amorphous SiO2 with 4.1 OH per nm², Mo(CO)6 adsorbed on a full inhibitor layer of acetic acid (bound by AcOH + OH* → C2H3O2* + H2O; 3.4 per nm²), less one molecule per cell,, 1.45 nm² cell
functional: r2SCAN+rVV10
remark: one patch of a glass that a learned potential made; the slab has a lower form
closest O···C contact, O of the molecule to C of an inhibitor: 2.82 Å
h(Mo) of the precursor above the uppermost heavy atom of the unperturbed layer: 0.4 Å
Bader net charge of the adsorbate: -0.01 e